Computed values

SCAN+rVV10 predicts that BiAs₃Se₃O₄ (Amm2) (remark: doubtful: it includes the strain energy of another functional's geometry) has an energy of mixing from Bi4Se3O4 and As4Se3O4 in the Amm2 structure of 28.65 meV/atom. r2SCAN predicts that a (10-11)-oriented surface of LaY₄ (R-3m) (9.2 Å film) has a work function of 3.01 eV. r2SCAN gives a neutral oxygen vacancy (next to 1 Ta and 1 Ti) in Sr₃Ta₂TiO₉ (P-3m1) (30-atom cell) a mean outward shift of the defect site's first shell of neighbours of -0.031 Å and a largest shift of a host atom of 0.111 Å. r2SCAN+D3(BJ)-ATM+SOC gives an aluminum atom occupying a mercury lattice site (site 2 of 2) in Hg₃ZnSe₄ (I-42m) (1 in 12) a substitution energy of -1.01 eV. r2SCAN gives a neutral La-on-Ir antisite (site 1 of 3) in La4Ir3Cu (Pmm2) (32-atom cell) a density of states within about 0.4 eV of the Fermi level of 0.671 states/eV per atom. r2SCAN predicts that a (100)-cut slab of YTi₂Ir₂ (about 8 Å thick (on the ordered crystal's own axes)) has a work function of 3.82 eV. HSE06 gives a (010)-oriented surface of BaCu₂Te₂ (Pnma) (4.4 Å film) a surface energy of 0.36 J/m². LDA gives Cs₂MgCdSbAs (I2₁2₁2₁) an energy of mixing from Cs2MgCdAs2 and Cs2MgCdSb2 in the P-4m2 structure of 11.23 meV/atom. HSE06 predicts that K3Na3As2PH3 (R3) has a mean electron mass of 0.25 electron masses. r2SCAN+D3(BJ) predicts that a gallium atom occupying a boron lattice site in BSi₂P (I-42d) (1 in 10) has a theoretical widest gap near the Fermi level of 0.503 eV and a theoretical gap between filled and empty levels of 0.503 eV. PET-OMat-S (machine-learned potential) predicts that a copper atom occupying a cobalt lattice site in Mg₂RuCoSb₂ (C2/c) (1 in 4) has a substitution energy of 0.35 eV. LDA predicts that Pb₂SnS₃ (Immm) has a volume of 24.8 Å³ per atom. HSE06 gives BaCaMg2P2H2 (Imma) a mean distance from Ca to its 4 nearest neighbours of 2.321 Å. PBEsol predicts that the (001) surface of NiCuAl (Cmcm) (7.6 Å film) has a density of states within about 0.2 eV of the Fermi level of 0.442 states/eV per atom. MACE-MPA-0 (machine-learned potential) predicts that the (110) surface of Ti4AlSb (C2/m) (10.2 Å film) has a surface energy of 1.68 J/m². HSE06 gives a neutral iron vacancy (11-fold site) in FeNiB (Pmma) (36-atom cell) a density of states within about 0.4 eV of the Fermi level of 0.259 states/eV per atom, a spin polarisation near the Fermi level of -32.90 %, a net spin moment of the cell of 35.67 μB and a largest spin moment on one atom of 3.257 μB. r2SCAN+D3(BJ) predicts that a bismuth atom occupying a tin lattice site in ZrSnS₂Se₂ (P-1) (1 in 4) has a lattice constant a of 3.748 Å, a lattice constant b of 6.613 Å, a lattice constant c of 12.69 Å, a mean distance from the doped site to its 6 nearest neighbours of 2.764 Å and a change in volume per atom of 1.377 %. HSE06 gives a (11-20)-oriented surface of LaRuSbO₆ (P312) (5.3 Å film) a largest spin moment on one atom of 0.885 μB. HSE06 predicts that the (11-20) surface of Zr4Sb2AsP (P-3m1) (3.8 Å film) has a theoretical band gap of 0.00 eV. PBEsol predicts that a (110)-oriented surface of NbCu₂Zn₃ (P4/mmm) (8.0 Å film) has a theoretical band gap of 0.00 eV. HSE06 gives the (010) surface of Cs2PdAuO4 (Amm2) (13.0 Å film) a density of states within about 0.2 eV of the Fermi level of 0.298 states/eV per atom. OFR2 predicts that an indium atom occupying a gallium lattice site in Ag₂Ga₂SSe₃ (C2) (1 in 8) (remark: doubtful: it includes the strain energy of another functional's geometry) has a substitution energy of 0.13 eV. LDA gives a (100)-cut slab of Pt₂ZnGa₂ (about 14 Å thick (on the ordered crystal's own axes)) a density of states within about 0.2 eV of the Fermi level of 0.363 states/eV per atom. DD-r2SCANH predicts that Ge substituting for Sb in K2AuSb (Cmcm) (1 in 8) has a theoretical gap between filled and empty levels of 1.219 eV, a net spin moment of the cell of 1 μB and a largest spin moment on one atom of 0.225 μB. r2SCAN+SOC predicts that the (010) surface of ScZr2Au6 (C2/m) (23.0 Å film) has a density of states within about 0.2 eV of the Fermi level of 0.433 states/eV per atom. BEEF-vdW gives a zinc atom occupying an arsenic lattice site in LaPdAs (P6₃/mmc) (1 in 8) (remark: doubtful: it includes the strain energy of another functional's geometry) a substitution energy of 2.08 eV. AM05 predicts that Ba₃SrO₄ (Amm2) has a hole mass (harmonic mean over directions) of 2.039 m_e. PBEsol gives a neutral magnesium antisite on the lanthanum site (site 3 of 3) in SrMg₆La₅ (C2/m) (24-atom cell, from the pure elements) a defect formation energy of 0.53 eV. rVV10 gives a neutral sulfur antisite on the tellurium site (site 2 of 3) in W₂Mo₂S₅Te₃ (P3m1) (48-atom cell, from the pure elements) a defect formation energy of -1.48 eV. r2SCAN+D3(BJ) gives a freestanding sheet of AlCl₃ (R-3) (1 layer) a theoretical smallest direct gap of 6.312 eV. r2SCAN predicts that the (001) surface of scheelite-type CaMoO4 (I41/a) (8.5 Å film) has an ionization potential of 7.75 eV. MACE-MPA-0 (machine-learned potential) predicts that the (0001) surface of C40 NbSi2 (P6222) (6.6 Å film) has a surface energy of 1.93 J/m².